We ran DFT (PBEsol) on a sheet of Bi₃SbTe₆ (uniaxial Δa/a_0 = +1%, with a the shortest lattice vector) and found that its ionisation energy is 5.27 eV.
We ran DFT (PBEsol) on a sheet of GaSBr and found that its ionisation energy is 6.28 eV.
When a sheet of GaSe is calculated with r2SCAN meta-GGA, the ionisation energy is 6.10 eV.
When a sheet of SnS₂ is calculated with DFT-LDA, the ionisation energy is 6.46 eV.
We ran DFT (PBE) on a sheet of InSbSeTe₂ (under an in-plane biaxial strain of +6%) (remark: doubtful) and found that its ionisation energy is 5.63 eV.
When a sheet of AlN is calculated with r2SCAN meta-GGA, the ionisation energy is 5.55 eV.
We ran PBEsol+D3 on a sheet of Sb₂Se₃ (under an in-plane biaxial strain of -1%) and found that its ionisation energy is 5.07 eV.
When a sheet of CuInSe₂ (in the CuInTe₂ lattice) is calculated with PBEsol+D3(BJ), the ionisation energy is 5.21 eV.
We ran DFT (PBE) on a sheet of GeSe and found that its ionisation energy is 4.75 eV.
When a sheet of PbSe is calculated with DFT (PBE) (remark: doubtful), the ionisation energy is 4.64 eV.
When a sheet of ordered W₀.₅Mo₀.₅Se₂ is calculated with HSE06 hybrid DFT, the ionisation energy is 5.61 eV.
When a sheet of HfS₂ is calculated with r2SCAN meta-GGA, the ionisation energy is 6.73 eV.
We ran DFT (PBE) on a sheet of GeSb2STe3 (-1.5% uniaxial strain in its plane, at right angles to a shortest lattice vector) (remark: doubtful) and found that its ionisation energy is 4.89 eV.
When a sheet of ScSbSeTe₂ is calculated with DFT (PBE) (remark: doubtful), the ionisation energy is 5.09 eV.
We ran DFT (PBE) on a sheet of ordered GeS₀.₅Se₀.₅ and found that its ionisation energy is 4.74 eV.
When a sheet of ordered TlGaS₁.₅Te₀.₅ is calculated with DFT (PBE) (remark: doubtful), the ionisation energy is 5.43 eV.